crystal	symmetry	method	result
AsO2F	P-1	r2SCAN+D4	calculated electronic band gap 4.12 eV
Mn2ThC	P4/nmm, No. 129	r2SCAN+rVV10	formation energy per atom -0.19 eV/atom
TiScLiO4	C2, No. 5	r2SCANh	formation energy per atom -3.29 eV/atom
GdLiO2	Cmc21, No. 36	a learned potential, harmonic, on a structure that the potential relaxed and DFT didn't	lowest zone-center optical phonon frequency (MLIP, imaginary shown as negative) 97 1/cm; ω_max(Γ) (MLIP, no LO-TO splitting) 679 1/cm; lowest phonon frequency at cell-doubling wavevectors from a machine-learning potential (negative if imaginary) 28 1/cm; largest imaginary phonon frequency from a machine-learning potential (given as negative, 0 if none) 0 1/cm; maximum phonon frequency (machine-learning potential) 707 1/cm; first moment of the normalised phonon DOS from a machine-learned potential 354 1/cm
Co4LuB4	P42212, No. 94	r²SCAN	cell volume per atom 9.9 Å³ per atom
Al2LuB6	Immm, No. 71	GGA-PBE	ρ 5.57 g/cm^3; E_compound − E_competing phases 178 meV atom⁻¹; cohesive energy 5.55 eV/atom; DOS at the Fermi level 0.22 per eV per atom
ScCuSe2	P3m1, No. 156	HSEsol	formation energy per atom -1.34 eV/atom
VK3S4	I-43m, No. 217	r2SCAN+rVV10	net magnetization 0.00 Bohr magnetons per atom